Computed values

monoclinic Ba2GeP2 in P2_1/c, no. 14, In on the Ge site, 1 in 8 by r2SCAN -> total magnetic moment per cell 1 μ_B, largest local spin magnetic moment μ_spin 0.081 μ_B
rhombohedral LaGaO3 in R-3c, no. 167, Er on the La site, 1 in 6 by PBEsol -> total magnetic moment per cell 3 μ_B, largest local spin magnetic moment μ_spin 2.833 μ_B